formula  symmetry  system  method  result  observed
BeLi6O4  P63mc, no. 186  -  DFT-r2SCAN  mass density 2.28 g/cm³; decomposition energy ΔEd (compound minus competing phases) 15 meV atom⁻¹; cohesive energy of the solid 4.39 eV per atom  -
YOBr  P4/nmm, no. 129  -  DFT-r2SCAN  mass density 4.85 g/cm³; decomposition energy ΔEd (compound minus competing phases) -91 meV atom⁻¹; cohesive energy of the solid 6.00 eV per atom  -
PdBiSe  P213, no. 198  -  r²SCAN+rVV10  mass density 9.70 g/cm³; decomposition energy ΔEd (compound minus competing phases) -32 meV atom⁻¹; cohesive energy of the solid 3.65 eV per atom; DOS at EF 0.39 per eV per atom  density 9.86 g/cm³ (padmaite, calculated from X-ray cell)
NbAsBr  C2/m  -  r²SCAN+D4  mass density 5.56 g/cm³; decomposition energy ΔEd (compound minus competing phases) 113 meV atom⁻¹; DOS at EF 0.22 per eV per atom  -
CuRuLa4I2  R-3m, no. 166  -  DFT-r2SCAN  mass density 6.28 g/cm³; decomposition energy ΔEd (compound minus competing phases) 69 meV atom⁻¹; cohesive energy of the solid 4.34 eV per atom; DOS at EF 0.56 per eV per atom  -
ZrCl3  P63/mcm, no. 193  -  DFT-PBE  mass density 2.40 g/cm³; cohesive energy of the solid 4.44 eV per atom  ZrCl3 (phase not stated): density 3.05 g/cm³
TaYPb2O6  Fm-3m, no. 225  -  DFT-r2SCAN  mass density 8.85 g/cm³; decomposition energy ΔEd (compound minus competing phases) 118 meV atom⁻¹; cohesive energy of the solid 6.00 eV per atom  -
La5As2O10(N3)  C2/m  -  r²SCAN+rVV10  mass density 5.61 g/cm³; decomposition energy ΔEd (compound minus competing phases) 15 meV atom⁻¹; cohesive energy of the solid 6.19 eV per atom  -
UB2O6  C2/c  -  DFT-PBEsol  mass density 5.02 g/cm³  density 5.1 g/cm³ (calculated from X-ray cell, X-ray diffraction)
TcLiO2F4  P-421m, no. 113  -  r²SCAN+rVV10  mass density 3.80 g/cm³; decomposition energy ΔEd (compound minus competing phases) -30 meV atom⁻¹; cohesive energy of the solid 4.46 eV per atom  -
PbPt5Ge  I4mm, no. 107  -  DFT-r2SCAN  mass density 17.46 g/cm³; decomposition energy ΔEd (compound minus competing phases) 93 meV atom⁻¹; cohesive energy of the solid 5.19 eV per atom; DOS at EF 0.55 per eV per atom  -
Sc3RbTe5  C2/m, no. 12  spin polarisation off  r²SCAN+rVV10  mass density 4.92 g/cm³; cohesive energy of the solid 4.35 eV per atom  -
LaRh2Ge7  Cmmm  -  DFT-r2SCAN  mass density 7.13 g/cm³; decomposition energy ΔEd (compound minus competing phases) 130 meV atom⁻¹; cohesive energy of the solid 4.58 eV per atom; DOS at EF 0.29 per eV per atom  -
Y5Ge3  P63/mcm, no. 193  -  DFT-r2SCAN  mass density 5.46 g/cm³; decomposition energy ΔEd (compound minus competing phases) -41 meV atom⁻¹; cohesive energy of the solid 4.96 eV per atom; DOS at EF 0.49 per eV per atom  density 5.4 g/cm³ (hexagonal)
Nb3ZnLiO9  P3c1, no. 158  -  DFT-r2SCAN  mass density 5.04 g/cm³; decomposition energy ΔEd (compound minus competing phases) 46 meV atom⁻¹; cohesive energy of the solid 6.08 eV per atom  -
TlRbI3Br  I4mm, no. 107  -  DFT-r2SCAN  mass density 4.55 g/cm³; decomposition energy ΔEd (compound minus competing phases) 16 meV atom⁻¹; cohesive energy of the solid 2.24 eV per atom  -
primitive tetragonal Rh4YB4  -  -  DFT-r2SCAN  mass density 8.64 g/cm³; decomposition energy ΔEd (compound minus competing phases) 17 meV atom⁻¹; cohesive energy of the solid 6.27 eV per atom; DOS at EF 0.47 per eV per atom  -
LaSiBi  Cmcm, no. 63  -  r²SCAN+rVV10  mass density 7.47 g/cm³; cohesive energy of the solid 4.60 eV per atom; DOS at EF 0.294 per eV per atom  -
cubic antiperovskite Na3HSe  -  -  r²SCAN+rVV10  mass density 2.76 g/cm³; cohesive energy of the solid 2.54 eV per atom  -
Li2N2O5  C2, no. 5  -  r²SCAN+D4  mass density 2.19 g/cm³; decomposition energy ΔEd (compound minus competing phases) 78 meV atom⁻¹  -
ZrTlTe3  Pmmn, no. 59  -  r²SCAN+rVV10  mass density 7.53 g/cm³; decomposition energy ΔEd (compound minus competing phases) 75 meV atom⁻¹; cohesive energy of the solid 3.86 eV per atom; DOS at EF 0.28 per eV per atom  -
Ag2HgI4  P-42m  -  DFT-r2SCAN  mass density 5.70 g/cm³; decomposition energy ΔEd (compound minus competing phases) -2 meV atom⁻¹; cohesive energy of the solid 1.94 eV per atom  Ag2HgI4 (α (tetragonal)): density 6.02 g/cm³
WO3  P31m, no. 157  -  DFT-r2SCAN  mass density 6.36 g/cm³; decomposition energy ΔEd (compound minus competing phases) 13 meV atom⁻¹; cohesive energy of the solid 6.42 eV per atom  WO3 (P21/c): density 7.16 g/cm³ (specific gravity), cohesive energy 2439.8 kJ/mol, or 6.3217 eV per atom (enthalpy of atomisation at 298.15 K)
ReKO4  I41/amd, no. 141  -  DFT-r2SCAN  mass density 4.15 g/cm³; decomposition energy ΔEd (compound minus competing phases) 32 meV atom⁻¹; cohesive energy of the solid 5.32 eV per atom  ReKO4 (tetragonal, I41/a): density 4.68 g/cm³
ZrRhBi  F-43m  -  rev-vdW-DF2  mass density 10.18 g/cm³; decomposition energy ΔEd (compound minus competing phases) -143 meV atom⁻¹  -
Ag2O3  Fdd2, no. 43  spin polarisation off  r²SCAN+D4  mass density 7.12 g/cm³  Ag2O3 (Fdd2): density 7.084 g/cm³
B2 PdSc  -  -  DFT-r2SCAN  mass density 7.03 g/cm³; decomposition energy ΔEd (compound minus competing phases) -67 meV atom⁻¹; cohesive energy of the solid 4.97 eV per atom; DOS at EF 0.60 per eV per atom  -
Tl2PdSr  Cmcm, no. 63  -  DFT-r2SCAN  mass density 9.69 g/cm³; decomposition energy ΔEd (compound minus competing phases) -26 meV atom⁻¹; cohesive energy of the solid 3.01 eV per atom; DOS at EF 0.52 per eV per atom  -
GaTeI  P-3m1  -  r²SCAN+D4  mass density 5.09 g/cm³; decomposition energy ΔEd (compound minus competing phases) 21 meV atom⁻¹  GaTeI (phase not stated): density 4.75 g/cm³
Ru2SrSi2  I4/mmm, no. 139  -  DFT-r2SCAN  mass density 6.26 g/cm³; decomposition energy ΔEd (compound minus competing phases) 23 meV atom⁻¹; cohesive energy of the solid 5.48 eV per atom; DOS at EF 0.36 per eV per atom  -
TlBa  Pm-3m, no. 221  -  DFT-HSE06  mass density 7.20 g/cm³  -
Na2CdF4  I-42d  -  DFT-r2SCAN  mass density 4.66 g/cm³; cohesive energy of the solid 3.70 eV per atom  -